DFT results

formula; symmetry; theory; formation energy [eV per atom]
Na3Np2TiS6; C2/m; r2SCAN meta-GGA; -1.8
CdAl₂I₈; C2/m; r2SCAN+rVV10; -0.7
KAs₄O₆At; P6/mmm; r2SCAN+rVV10; -1.4
MnPd6Zn; P4/mmm; r2SCAN meta-GGA; -0.3
Ag3Al4; C2/m; r2SCAN meta-GGA; 0.0
Hf₂Zn₃In₃; Pmmm; r2SCAN meta-GGA; -0.2
LiBa₃Os₂O₉; P6₃/mmc; r2SCAN meta-GGA; -2.2
BaAg₂RhCl₈; P1̄; r2SCAN+rVV10; -1.3
Y₃Ru₃InGa₈; Pm3̄m; r2SCAN meta-GGA; -0.6
Sr10Ge6F; I-42m; r2SCAN meta-GGA; -1.0
CaPbGeBr6; P-31c; r2SCAN+rVV10; -1.3
Tl3Cd2F7; I4/mmm; r2SCAN meta-GGA; -2.2
C13H13OP; Pc; r2SCAN+rVV10; -0.1
V₂Cu; P2₁/m; r2SCAN meta-GGA; 0.0
CaIrGa3Al; Pmma; r2SCAN meta-GGA; -0.6
Hf2Nb4C3As3; C2/c; r2SCAN meta-GGA; -0.9